{"formula": "amorphous InGaZnO4 of low density (5.53 g/cm³)", "case": "Zn atom (bonded to 4 O; to 5 O without the defect; 3.42 Å from the defect) at an O vacancy holding one H (charge -1; as H on metal; the missing O was bonded to 2 In, 1 Ga and 1 Zn; nearest metals Zn at 1.6 Å, In at 2.0 Å, In at 2.7 Å, Ga at 3.3 Å and Zn at 3.4 Å)", "xc": "DFT (r2SCAN)", "remark": "not checked against measurements; a learned potential made the glass; metals trap two of the electrons, and in HSE06 such forms are almost never as stable as charge +1; includes a lasting rearrangement of the glass; without the cell's charged background, about 0.2 eV higher per unit of positive charge; with the core hole its sign may differ", "Zn 1s binding energy shift without final-state effects, relative to the Zn average in the defect-free film [eV]": -0.09, "defect-induced initial-state shift in the Zn 1s binding energy of the same atom [eV]": 0.37}
{"formula": "α-cristobalite SiO2(101) with 4.9 single silanols per nm²", "case": "reaction O-Hf(C5H5)(NMe2)2* + H2O + H2O → O-Hf(C5H5)(NMe2)(OH)* + HNMe2 + H2O (co-reactant's ligand exchange; following O-H* + HfCp(NMe2)3 → O-Hf(C5H5)(NMe2)2* + HNMe2; the grafted Hf is bonded to one O of the surface), 1.63 nm² cell", "xc": "r2SCAN+rVV10", "lower bound on ν_imag at the transition state [1/cm]": 383}